According to r2SCAN, LaRhPtIn (space group P-3m1) has a density of states at the Fermi energy of 0.53 per eV per atom.
According to r2SCAN, the 99Ru Mössbauer spectrum of Li3RuH7 (space group P42/mnm) has a chemical isomer shift of Ru relative to ruthenium metal of -0.04 mm/s, a quadrupole coupling eQV_zz at the Ru site of -0.69 mm/s, a Ru-site V_zz of -8.87 ×10²¹ V/m² and a (V_xx − V_yy)/V_zz at the Ru site of 0.12.
According to HSE06, Sr3AsCl3 (space group Pm-3m) has a calculated direct gap E_g^dir of 2.42 eV and a calculated band gap including spin-orbit coupling of 2.36 eV.
According to r²SCAN+U, K3CrF6 (space group Fm-3m) has a Cr-site V_zz of 0.00 ×10²¹ V/m², a F-site V_zz of 6.27 ×10²¹ V/m² and a (V_xx − V_yy)/V_zz at the F site of 0.00.